Si0.15625Ge0.71875Sn0.125/Si0.28125Ge0.71875 on Ge(001) by HSE06 with spin–orbit coupling -> valence band offset ΔEv (positive if lower in Si0.28125Ge0.71875) 0.279 eV, calculated energy gap of Si0.28125Ge0.71875 0.774 eV
KxNa1−xNbO3 (x = 0.5)/BaSnxTi1−xO3 (x = 0.5) heterostructure, (001) orientation, at the in-plane lattice constant of SrSnO3 by a dielectric-dependent hybrid with spin–orbit coupling -> valence band offset ΔEv (positive if lower in BaSn0.5Ti0.5O3) 0.363 eV, calculated energy gap of K0.5Na0.5NbO3 2.87 eV, calculated energy gap of BaSn0.5Ti0.5O3 4.84 eV
In0.0625Al0.9375N/Al0.0625Ga0.9375N on GaN(0001) by HSE06 with spin–orbit coupling (remark: this method failed a lab check: barrier for holes) -> valence band offset ΔEv (positive if lower in Al0.0625Ga0.9375N) -0.472 eV
ZnS0.25Se0.375Te0.375/InP heterostructure, (110) orientation, at the in-plane lattice constant of InP by HSE06 with spin–orbit coupling -> valence band offset ΔEv (positive if lower in InP) 0.0301 eV, calculated energy gap of ZnS0.25Se0.375Te0.375 1.64 eV, calculated energy gap of InP 1.38 eV
InxAl1−xN (x = 0.125)/AlxGa1−xN (x = 0.3125) heterostructure, (0001) orientation, at the in-plane lattice constant of AlN by HSE06 with spin–orbit coupling (remark: this method failed a lab check: barrier for holes) -> valence band offset ΔEv (positive if lower in Al0.3125Ga0.6875N) -0.281 eV
SrZrxSn1−xO3 (x = 0.75)/KNbO3 heterostructure, (001) orientation, at the in-plane lattice constant of SrZr0.75Sn0.25O3 by a dielectric-dependent hybrid with spin–orbit coupling -> valence band offset ΔEv (positive if lower in KNbO3) -0.788 eV, calculated energy gap of SrZr0.75Sn0.25O3 6.24 eV, calculated energy gap of KNbO3 2.70 eV
β-Ga2O3/β-AlInxGa1−xO3 (x = 0.25) heterostructure, (−201) orientation, at the in-plane lattice constant of β-Ga2O3 by a dielectric-dependent hybrid with spin–orbit coupling (remark: this method failed a lab check: barrier for holes) -> valence band offset ΔEv (positive if lower in β-AlIn0.25Ga0.75O3) 0.0388 eV
InxAl1−xP (x = 0.5)/ZnxCd1−xSe (x = 0.875) heterostructure, (110) orientation, at the in-plane lattice constant of GaAs by HSE06 with spin–orbit coupling -> valence band offset ΔEv (positive if lower in Zn0.875Cd0.125Se) 0.180 eV, calculated energy gap of In0.5Al0.5P 2.17 eV, calculated energy gap of Zn0.875Cd0.125Se 2.14 eV